Crystal  Space group  Case  Theory  Result
RbNdW₂O₈  C2/c  T = 300 K  r2SCAN  frequency below which heat is carried in 100 nm grains (50%) 59 cm-1; frequency below which heat is carried in 100 nm grains (90%) 332 cm-1
VO(S₂O₇)(SO₄)  P1̄  -  r²SCAN+rVV10  mean phonon frequency 502 cm-1; Debye temperature of the mean phonon frequency 963 K; widest phonon gap 97 cm-1; zero point energy 93.4 meV/atom; isochoric specific heat at 298 K 0.760 J/(g K)